TiNiSi in F-43m by MACE-MPA-0+D3(BJ) (machine-learned potential) → wavenumber of the lowest-lying optical phonon at the Brillouin zone centre (negative if imaginary) 257.1 cm-1
platinum disulfide (PtS2), 2D sheet by PW91 → wavenumber of the lowest-lying optical phonon at the Brillouin zone centre (negative if imaginary) 284.2 cm-1
Ga2CS in R3m by PET-MAD-S 1.6 (machine-learned potential) → wavenumber of the lowest-lying optical phonon at the Brillouin zone centre (negative if imaginary) 108.2 cm-1
MgIn in P4/mmm, +1% biaxial strain in the (110) plane by DFT-PBE → wavenumber of the lowest-lying optical phonon at the Brillouin zone centre (negative if imaginary) 115.1 cm-1
BiSbSe2Te in R3m by PET-OMat-S+D3(BJ) (machine-learned potential) → wavenumber of the lowest-lying optical phonon at the Brillouin zone centre (negative if imaginary) 48.19 cm-1
PtS in P42/mmc by GFN1-xTB (tight binding) (remark: doubtful: it relaxed to a cell whose proportions differ from the given one's by over 8%) → wavenumber of the lowest-lying optical phonon at the Brillouin zone centre (negative if imaginary) 76.12 cm-1
aluminum niobate (AlNbO4) in P21 by MACE-MPA-0 (machine-learned potential) → wavenumber of the lowest-lying optical phonon at the Brillouin zone centre (negative if imaginary) 117.9 cm-1
ordered Hf0.5Zr0.5C in R-3m, under biaxial strain of +1% in the (0001) plane by DFT-PBEsol → wavenumber of the lowest-lying optical phonon at the Brillouin zone centre (negative if imaginary) 162.6 cm-1
cubic double perovskite ScPb2SbO6 by AM05 → wavenumber of the lowest-lying optical phonon at the Brillouin zone centre (negative if imaginary) -153.0 cm-1
bismuth nickelate (BiNiO3) in R3c by MACE-MPA-0 (machine-learned potential) (remark: doubtful: it relaxed to a cell whose proportions differ from the given one's by over 8%) → wavenumber of the lowest-lying optical phonon at the Brillouin zone centre (negative if imaginary) -298.1 cm-1
ordered Al0.2Sc0.8N in R-3m by PET-OMat-S (machine-learned potential) → wavenumber of the lowest-lying optical phonon at the Brillouin zone centre (negative if imaginary) 119.3 cm-1
ordered GeS1.25Se0.75 in Cm by SevenNet-0 (machine-learned potential) → wavenumber of the lowest-lying optical phonon at the Brillouin zone centre (negative if imaginary) 53.21 cm-1
ZrTi2NiSi4 in Pm by PET-OMat-S (machine-learned potential) → wavenumber of the lowest-lying optical phonon at the Brillouin zone centre (negative if imaginary) 99.07 cm-1
Cd6S3SeTe2 in P3m1 by PET-OMat-S (machine-learned potential) → wavenumber of the lowest-lying optical phonon at the Brillouin zone centre (negative if imaginary) 10.46 cm-1
PbZrO3 in P4mm, on the lattice of PbTiO3 by DFT-PBEsol → wavenumber of the lowest-lying optical phonon at the Brillouin zone centre (negative if imaginary) 57.12 cm-1
ordered Hf0.2Zr0.8N in I4/m by revPBE → wavenumber of the lowest-lying optical phonon at the Brillouin zone centre (negative if imaginary) 124.7 cm-1
Ni3AuAg2 in P-3m1 by MACE-MPA-0 (machine-learned potential) → wavenumber of the lowest-lying optical phonon at the Brillouin zone centre (negative if imaginary) 60.65 cm-1
Ti2N2O in Cmc21 by MACE-MPA-0 (machine-learned potential) → wavenumber of the lowest-lying optical phonon at the Brillouin zone centre (negative if imaginary) 79.64 cm-1
Hf2ZrTiO8 in P-42m by PET-OMat-S (machine-learned potential) → wavenumber of the lowest-lying optical phonon at the Brillouin zone centre (negative if imaginary) 92.03 cm-1
Rb4Au6S5 in P31m by PET-OMat-S (machine-learned potential) → wavenumber of the lowest-lying optical phonon at the Brillouin zone centre (negative if imaginary) 22.01 cm-1
linnaeite (tricobalt tetrasulfide) by MACE-MPA-0 (machine-learned potential) → wavenumber of the lowest-lying optical phonon at the Brillouin zone centre (negative if imaginary) 108.5 cm-1
Zn2NCl in P3m1 by DFT (LDA) → wavenumber of the lowest-lying optical phonon at the Brillouin zone centre (negative if imaginary) 70.67 cm-1
aluminum phosphide (AlP) in P63mc, at p = 10 GPa by DFT (LDA) → wavenumber of the lowest-lying optical phonon at the Brillouin zone centre (negative if imaginary) 75.34 cm-1, average high-frequency dielectric constant 8.422; vs lab value: AlP (sphalerite, F-43m) at ambient pressure: electronic permittivity = 7.5 (derived from refractive index measurements)
Ta3W4 in R3 by PET-MAD-S 1.6 (machine-learned potential) → wavenumber of the lowest-lying optical phonon at the Brillouin zone centre (negative if imaginary) 106.2 cm-1